| Crystal | Space group | Theory | Remark | Result |
|---|---|---|---|---|
| CsKSc2O4 | Pm, monoclinic | r²SCAN | - | volume 15 Å³/atom |
| ScSbO4 | Cmmm | GW (G0W0@r²SCAN) | - | computed band gap 4.1 eV |
| Na3AlAs2 | Ibam, orthorhombic | r²SCAN+rVV10 | without LO-TO splitting | top optical phonon 361 cm-1 |
| AuCrTeSe | R3m, rhombohedral | r²SCAN+rVV10 | - | energy of formation -0.4 eV/atom |
| RbIrTe2 | R-3m, rhombohedral | HSE | - | computed least direct gap 1.67 eV |
| LiPtBi2 | P-3m1 | r²SCAN | - | energy of formation -0.4 eV/atom |
| BaZn2Cl6 | P2, monoclinic | r²SCAN | - | electronic permittivity 2.90 |
| Hg2MoO4·H2O | P1 | r²SCAN | - | density 5.58 g/cm³; energy above competing phases 37 meV/atom; cohesive energy 3.78 eV/atom |